With rev-vdW-DF2, we obtain for an ordered monolayer of the aminosilane C22H49NSi (O-H* + R-SiMe2(NMe2) → O-SiMe2R* + HNMe2, R = octadecyl) on (0001)-oriented β-Si3N4 functionalized with OH (6.0 nm⁻²) and NH (6.0 nm⁻²) (Γ = 2 molecules nm⁻², 1/cell) (remark: this kind of calculation missed its lab check) a height of the monolayer's topmost atom above that of the uncoated surface, excluding hydrogen atoms of 10.8 Å.
Calculations on an ordered monolayer of the thiol C12H10S (R-SH → RS* + ½ H2, R = biphenyl-4-yl) on pristine (110) facet of W (Γ = 3.54 molecules nm⁻², 1/cell) with rev-vdW-DF2 (remark: this kind of calculation missed its lab check) yield a height of the monolayer's topmost atom above that of the uncoated surface, excluding hydrogen atoms of 8.3 Å.
Calculations on an ordered monolayer of the thiol C2H6S (R-SH → RS* + H*, R = ethyl, H* on a surface anion) on alpha-phase Al2O3 with a clean exposed (0001) plane (Γ = 3.41 molecules nm⁻², 2/cell) with rev-vdW-DF2 (remark: this kind of calculation missed its lab check) yield a height of the monolayer's topmost atom above that of the uncoated surface, excluding hydrogen atoms of 3.8 Å.
With rev-vdW-DF2, we obtain for an ordered monolayer of the aminosilane C10H17NSi (O-H* + R-SiMe2(NMe2) → O-SiMe2R* + HNMe2, R = phenyl) on α-quartz SiO2(0001) with 9.7 geminal silanols per nm² (1.95 molecules per nm², 2 per cell) (remark: this kind of calculation missed its lab check) a height of the monolayer's topmost atom above that of the uncoated surface, excluding hydrogen atoms of 4.8 Å.
Calculations on an ordered monolayer of the thiol C10H5F17S (R-SH → RS* + ½ H2, R = 1H,1H,2H,2H-perfluorodecyl) on pristine (110) facet of Ta (Γ = 3.26 molecules nm⁻², 1/cell) with rev-vdW-DF2 (remark: this kind of calculation missed its lab check) yield a height of the monolayer's topmost atom above that of the uncoated surface, excluding hydrogen atoms of 13.8 Å.
With rev-vdW-DF2, we obtain for an ordered monolayer of the phosphonic acid C2H7O3P (R-PO(OH)2 → RPO3H* + H*, R = ethyl, H* on a surface anion) on adsorbate-free Cu2O(111) (Γ = 4.84 molecules nm⁻², 3/cell) (remark: this kind of calculation missed its lab check; a non-stoichiometric surface may be more stable; not every molecule is bonded to the surface; protons moved, so the layer isn't quite the equation's product; includes a rearrangement of the surface) a height of the monolayer's topmost atom above that of the uncoated surface, excluding hydrogen atoms of 5.1 Å.
With rev-vdW-DF2, we obtain for an ordered monolayer of the thiol C8H18S (R-SH → RS* + H*, R = octyl, H* on a surface anion) on bare wurtzite ZnO(10-10) (Γ = 4.47 molecules nm⁻², 3/cell) (remark: this kind of calculation missed its lab check) a height of the monolayer's topmost atom above that of the uncoated surface, excluding hydrogen atoms of 10.4 Å.
Calculations on an ordered monolayer of the thiol C6H6S (R-SH → RS* + ½ H2, R = phenyl) on bare Pt(111) (5 molecules per nm², 2 per cell) with rev-vdW-DF2 (remark: this kind of calculation missed its lab check) yield a height of the monolayer's topmost atom above that of the uncoated surface, excluding hydrogen atoms of 5.7 Å.
With rev-vdW-DF2, we obtain for an ordered monolayer of the thiol C11H24OS (R-SH → RS* + H*, R = 11-hydroxyundecyl, H* on a surface anion) on bare m-HfO2(001) surface (Γ = 2.53 molecules nm⁻², 2/cell) (remark: this kind of calculation missed its lab check; includes a rearrangement of the surface) a height of the monolayer's topmost atom above that of the uncoated surface, excluding hydrogen atoms of 7.9 Å.
With rev-vdW-DF2, we obtain for an ordered monolayer of the phosphonic acid C6H7O3P (R-PO(OH)2 → RPO3* + H2, R = phenyl) on pristine (0001) facet of Ru (Γ = 4.54 molecules nm⁻², 2/cell) (remark: this kind of calculation missed its lab check) a height of the monolayer's topmost atom above that of the uncoated surface, excluding hydrogen atoms of 7.1 Å.
With rev-vdW-DF2, we obtain for an ordered monolayer of the amine C8H19N (R-NH2 → RNH2*, R = octyl) on pristine (111) facet of Cu (Γ = 4.55 molecules nm⁻², 1/cell) (remark: this kind of calculation missed its lab check) a height of the monolayer's topmost atom above that of the uncoated surface, excluding hydrogen atoms of 10.6 Å.
With rev-vdW-DF2, we obtain for an ordered monolayer of the sulfonic acid C4H10O3S (R-SO3H → RSO3* + H*, R = butyl, H* on a surface anion) on bare m-WO3(001) surface (Γ = 3.69 molecules nm⁻², 2/cell) (remark: this kind of calculation missed its lab check; protons moved, so the layer isn't quite the equation's product) a height of the monolayer's topmost atom above that of the uncoated surface, excluding hydrogen atoms of 4.8 Å.
With rev-vdW-DF2, we obtain for an ordered monolayer of the alcohol C8H18O (R-OH → RO* + H*, R = octyl, H* on a surface anion) on bare (101) surface of anatase TiO2 (Γ = 2.58 molecules nm⁻², 1/cell) (remark: this kind of calculation missed its lab check; protons moved, so the layer isn't quite the equation's product) a height of the monolayer's topmost atom above that of the uncoated surface, excluding hydrogen atoms of 5.9 Å.
With rev-vdW-DF2, we obtain for an ordered monolayer of the thiol C11H24S (R-SH → RS* + ½ H2, R = undecyl) on pristine (110) facet of Mo (Γ = 4.77 molecules nm⁻², 1/cell) (remark: this kind of calculation missed its lab check) a height of the monolayer's topmost atom above that of the uncoated surface, excluding hydrogen atoms of 14.2 Å.
With rev-vdW-DF2, we obtain for an ordered monolayer of the thiol C8H18S (R-SH → RS* + ½ H2, R = octyl) on pristine (0001) facet of Co (Γ = 3.81 molecules nm⁻², 1/cell) (remark: this kind of calculation missed its lab check) a height of the monolayer's topmost atom above that of the uncoated surface, excluding hydrogen atoms of 8.8 Å.
With rev-vdW-DF2, we obtain for an ordered monolayer of the amine C6H7N (R-NH2 → RNH2*, R = phenyl) on bare TiN(100) (4.48 molecules per nm², 2 per cell) (remark: this kind of calculation missed its lab check) a height of the monolayer's topmost atom above that of the uncoated surface, excluding hydrogen atoms of 5.7 Å.